Simulation summary

[r²SCAN] ordered W0.25Mo0.75 (space group P2/m), +1.2% [001] uniaxial strain: density of states within about 0.2 eV of the Fermi level = 0.510 states/eV per atom, mean Fermi velocity = 7.618 10⁵ m/s, uniaxial stress, positive in tension = 4.167 GPa
[PBEsol] Fe3Co2 intermetallic (space group I4/mmm), +2.25% biaxial strain in (001), no Poisson relaxation (remark: doubtful): density of states within about 0.2 eV of the Fermi level = 0.676 states/eV per atom, spin polarisation near the Fermi level = -56.86 %, energy relative to the unstrained cell = 15.16 meV/atom